Computed values

We ran rev-vdW-DF2 on the reaction Al(CH3)2Cl* → Al(CH3)2* + Cl* on Al-terminated Al3Ta(110) precovered with 8.6 Cl per nm² (1.4 nm² cell) (remark: the layer has a lower arrangement that the search missed; the surface itself rearranges; the layer rearranges into a higher form than its reference, and a lower one may exist; may include a further rebuilding of the surface) and found that its Al-Cl distance in the transition state (breaking bond) is 3.16 Å, its magnitude of the transition state's imaginary frequency (rigid slab) is 17 cm-1, its net Bader charge on the adsorbate in the transition state is -0.59 e and its zero-point correction to the forward barrier is -0.07 eV.
We ran rev-vdW-DF2 on the AlCl* → Al* + Cl* step on Al/Rh-terminated RhAl(110) carrying a preadsorbed phosphorus density of 7.9 per nm² (simulation cell of 1.01 nm² in the surface plane) (remark: the layer has a lower arrangement that the search missed; the barrier may be too high, as the path starts above the reactants' lowest state; the surface itself rearranges; counts from the reactant's rearranged layer; the top may be too high, as its layer is in a higher form than the reactant's; the search may have missed a lower arrangement of the layer) and found that its Al-Cl distance in the transition state (breaking bond) is 4.68 Å, its magnitude of the transition state's imaginary frequency (rigid slab) is 44 cm-1, its net Bader charge on the adsorbate in the transition state is 0.02 e and its zero-point correction to the forward barrier is -0.03 eV.